Computed values

According to DFT (r2SCAN), hexagonal Mn6ScGe4Sb2 in #191 has a volume of 16 Å³/atom.